ordered Hg0.25Cd0.75Te (space group #121); HSEsol; theoretical minimum vertical gap between the valence and conduction bands: 1.09 eV; mass per unit volume: 6.41 g/cm3; energy relative to competing phases: 3 meV/atom; vs experiment: Hg0.25Cd0.75Te (alloy, F-43m): optical gap = 1.03 eV (film, electrodeposited, annealed at 300 C, optical absorption)